r2SCAN-D4//ωB97X-D3(BJ) run on gas-phase dissociative electron attachment e⁻ + TeMe(NHMe) → Te(NHMe) + CH3⁻ (remark: not checked against measurements) finished: thermodynamic threshold energy at 0 K = 2.02 eV
PBE0-D3(BJ)//ωB97X-D3(BJ) run on electron-induced ion-pair dissociation of gaseous Nb(SiH3)Cl4 into SiH3⁺ and NbCl4⁻ (remark: not checked against measurements) finished: thermodynamic threshold energy at 0 K = 7.06 eV
r2SCAN-D4//ωB97X-D3(BJ) run on dissociative attachment process e + CClBr2 → Cl⁻ + CBr2 in the gas phase (remark: not checked against measurements) finished: thermodynamic threshold energy at 0 K = -0.46 eV
r2SCAN-D4//ωB97X-D3(BJ) run on gas-phase dissociative electron attachment e⁻ + Mg(NH2)(OtBu) → Mg(NH2) + OtBu⁻ (remark: not checked against measurements) finished: thermodynamic threshold energy at 0 K = 2.22 eV
PBE0-D3(BJ)//ωB97X-D3(BJ) run on gas-phase dissociative ionization e⁻ + MoO2(acac)2 → MoO(acac)2⁺ + O + 2 e⁻, acac: acetylacetonato (remark: not checked against measurements) finished: thermodynamic threshold energy at 0 K = 10.59 eV
B2GP-PLYP-D3(BJ)//ωB97X-D3(BJ) run on non-resonant production of the Ta⁺/F⁻ ion pair by electron impact on gaseous TaF (remark: not checked against measurements; spin-contaminated; an atom's spin-orbit lowering may be too small) finished: thermodynamic threshold energy at 0 K = 10.14 eV
B2GP-PLYP-D3(BJ)//ωB97X-D3(BJ) run on dissociative attachment process e + ZrF4(CO) → F⁻ + ZrF3(CO) in the gas phase (remark: not checked against measurements) finished: thermodynamic threshold energy at 0 K = 3.14 eV
PBE0-D3(BJ)//ωB97X-D3(BJ) run on the gas-phase dissociative electron attachment e⁻ + CHF2Cl → CHFCl + F⁻ (remark: not checked against measurements) finished: thermodynamic threshold energy at 0 K = 1.68 eV
ωB97M-V//ωB97X-D3(BJ) run on the gas-phase dissociative electron attachment e⁻ + Si(vinyl)F3 → SiF3 + C2H3⁻ (remark: not checked against measurements) finished: thermodynamic threshold energy at 0 K = 3.99 eV
ωB97M-V//ωB97X-D3(BJ) run on the gas-phase dissociative electron attachment e⁻ + GeH3(NCO) → GeH2(NCO) + H⁻ (remark: not checked against measurements) finished: thermodynamic threshold energy at 0 K = 2.73 eV
r2SCAN-D4//ωB97X-D3(BJ) run on gas-phase electron-impact dissociative ionization e + NHCl2 → NCl2⁺ + H + 2e (remark: not checked against measurements) finished: thermodynamic threshold energy at 0 K = 13.13 eV
B2GP-PLYP-D3(BJ)//ωB97X-D3(BJ) run on dissociative attachment process e + CF2BrI → Br⁻ + CF2I in the gas phase (remark: not checked against measurements) finished: thermodynamic threshold energy at 0 K = -0.63 eV